YCoGe [Pnma, no. 62] by r²SCAN -> largest magnetic moment from the spin density integrated over an atomic sphere 1.35 Bohr magnetons, altermagnetic stabilisation energy, min E$_{other}$ − min E$_{AM}$ -4.3 meV per magnetic atom
ZrTi$_2$Ni$_2$Pd$_2$As$_4$ [Pm, no. 6] by r²SCAN -> mean Bader effective charge Q$_B$ of Zr 1.61 e, mean Bader effective charge Q$_B$ of Ti 1.46 e, mean Bader effective charge Q$_B$ of Ni -0.15 e, mean Bader effective charge Q$_B$ of Pd -0.42 e, mean Bader effective charge Q$_B$ of As -0.85 e
CdSiAsP [I212121] by r²SCAN -> bulk modulus divided by modulus of rigidity 1.96, longitudinal wave speed c$_L$ 5.27 km s⁻¹, shear wave velocity 2.90 km s⁻¹, average speed of sound 3.24 km s⁻¹, characteristic Debye temperature Θ 341 K, glass limit of κ$_{lat}$ 0.77 W/mK
Li2USeS2 [C2/m] by r²SCAN -> Li–S nearest-neighbor distance 2.65 angstrom, Li–Se nearest-neighbor distance 2.69 angstrom, U–S nearest-neighbor distance 2.69 angstrom
cubic GaAgCs₂F₆ [Fm-3m] by r²SCAN -> average electron effective mass 0.48 m0
BaRhCu$_2$ [R3m, no. 160] by r²SCAN -> density of states at the Fermi level 0.45 per eV per atom
NbCoRuAl [F-43m] by r²SCAN -> bulk modulus K 215 GPa
Y$_3$Au$_4$Al$_2$ [Amm2, no. 38] by r²SCAN -> mean Bader effective charge Q$_B$ of Y 1.78 e, mean Bader effective charge Q$_B$ of Au -1.94 e, mean Bader effective charge Q$_B$ of Al 1.22 e
C$_7$H$_{13}$Cl$_3$HgN$_2$ [Cc, no. 9] by r2SCAN+rVV10 shifted to the HSE06 gap -> threshold energy for direct absorption of 1 per micrometer 4.54 eV, theoretical optical absorption onset relative to E$_g$ 0.06 eV, threshold energy for direct absorption of 10 per micrometer 4.86 eV, optical absorption coefficient for vertical transitions at a wavelength of 589 nm 0.00 per μm, ideal PCE at 0.5 μm absorber thickness (direct transitions only) 0.0 %
TlPuV$_2$O$_8$ [C2/m, no. 12] by r2SCAN+U -> opposite-spin valence band edge below the VBM 0.33 eV, spin splitting between the conduction band edges 0.60 eV
TlCaVO$_4$ [P2$_1$/m, no. 11] by r2SCAN+rVV10 -> average electron effective mass 4.30 m0
MgMnIrO$_6$ [P$\bar{3}$1c, no. 163] by r2SCAN+U -> largest magnetic moment from the spin density integrated over an atomic sphere 2.62 Bohr magnetons, altermagnetic stabilisation energy, min E$_{other}$ − min E$_{AM}$ -22 meV per magnetic atom